an intermediate formed when WBr5 undergoes gas-phase ligand exchange with AlCl3 to yield WBr4Cl and AlBrCl2 (spin doublet, holding both the reactant bond and the product bond) was studied in ωB97X-D3(BJ), where its Al-Br internuclear distance for the bond formed in going from reactants to products equals 2.38 Å and its Al-Br Mayer bond order (bond formed by the reaction) equals 0.74.